Calculated properties

SnAl4Zn3Ca2 (P-4m2, tetragonal) by r²SCAN => field gradient Vzz (Ca) 1.37 ×10²¹ V/m², field gradient's asymmetry (Ca) 0.36, quadrupole coupling size (Ca) 1.36 MHz, highest NQR line (Ca) 0.287 MHz, field gradient Vzz (Sn) -7.86 ×10²¹ V/m², field gradient's asymmetry (Sn) 0.00
LiBeAsO4 (I-4) by r²SCAN => field gradient Vzz (O) 13.1 ×10²¹ V/m², field gradient's asymmetry (O) 0.26, quadrupole coupling size (O) 8.11 MHz, highest NQR line (O) 2.40 MHz
Ga4CuBa3 (Pmmn, orthorhombic) by r²SCAN => field gradient Vzz (Cu) -6.81 ×10²¹ V/m², field gradient's asymmetry (Cu) 0.52, quadrupole coupling size (Cu) 36.2 MHz, highest NQR line (Cu) 18.9 MHz
Ga8Fe4La (I4/mmm, tetragonal) by r²SCAN => field gradient Vzz (La) 10.8 ×10²¹ V/m², field gradient's asymmetry (La) 0.00, quadrupole coupling size (La) 53.9 MHz, highest NQR line (La) 11.6 MHz, field gradient Vzz (Fe) -3.27 ×10²¹ V/m², field gradient's asymmetry (Fe) 0.80